Computed values

tolovkite (IrSbS) (space group P213) | r²SCAN + SOC | σ/τ at zero doping and T = 900 K: 0.0013 ×10¹⁸ per Ω m s